Calculated properties

B₄P₂AsSb in Cm by r²SCAN → theoretical VBM–CBM gap 0.9 eV
α-Li₂O, germanium on the oxygen site, 1 in 16 by HSE06 (remark: doubtful: the k-mesh, or the interpolation on it, may be too coarse) → theoretical HOMO-LUMO gap 0.398 eV